DFT results

| Compound | Method | Remark | Dissociation energy D_0 [eV] |
|---|---|---|---|
| SH neutral loss (Si(SH)<sub>3</sub>⁻ → Si(SH)<sub>2</sub>⁻, gas phase) | ωB97M-V//ωB97X-D3(BJ) | not checked against measurements | 3.56 |
| GeOF⁻(g) → GeF⁻(g) + O(g) | ωB97M-V//ωB97X-D3(BJ) | not checked against measurements | 6.36 |
| gas-phase fragmentation of the CF<sub>2</sub>Br⁻ anion to Br⁻ and neutral CF<sub>2</sub> | ωB97M-V//ωB97X-D3(BJ) | not checked against measurements | 0.37 |
| gas-phase reaction ZrBr⁻ → Zr⁻ + Br | ωB97M-V//ωB97X-D3(BJ) | not checked against measurements; includes a large, rough spin-orbit shift; an atom's spin-orbit lowering may be too small | 4.80 |
| the gas-phase dissociation SnCl2(SMe2)⁻ (in loosely held pieces) → SnCl(SMe2) + Cl⁻ | ωB97M-V//ωB97X-D3(BJ) | not checked against measurements | 1.57 |
| gas-phase dissociation Bi(vinyl)⁺ → Bi + C2H3⁺ | ωB97M-V//ωB97X-D3(BJ) | not checked against measurements | 3.21 |
| gas-phase fragmentation [W(C<sub>2</sub>H<sub>4</sub>)(CO)<sub>5</sub>]⁺ → [W(C<sub>2</sub>H<sub>4</sub>)(CO)<sub>4</sub>]⁺ + CO | ωB97M-V//ωB97X-D3(BJ) | not checked against measurements; far from the other functionals | 1.56 |
| the gas-phase dissociation SeH(vinyl)⁺ → Se(vinyl)⁺ (rearranged) + H | ωB97M-V//ωB97X-D3(BJ) | not checked against measurements; a ground state's spin is unsure | 3.08 |
| gas-phase dissociation Ge(O)Me2⁺ → GeMe2⁺ + O | ωB97M-V//ωB97X-D3(BJ) | not checked against measurements | 3.75 |
| the gas-phase dissociation Ti(NMe2)(OH)3⁺ → Ti(OH)3⁺ + NMe2 | ωB97M-V//ωB97X-D3(BJ) | not checked against measurements | 2.83 |
| gas-phase dissociation SbEt2⁻ → SbEt + C2H5⁻ | ωB97M-V//ωB97X-D3(BJ) | not checked against measurements | 3.35 |
| gas-phase dissociation Sn(O)Me2⁻ → SnMe2 + O⁻ | ωB97M-V//ωB97X-D3(BJ) | not checked against measurements | 3.32 |